crystal; space group; functional; formation enthalpy [eV per atom]
CuPbNa2Br6; Fm-3m; PET-OMat-S (machine-learned potential); -0.96
MgSiSb2; I-42d; PET-OMAD-S (machine-learned potential); -0.02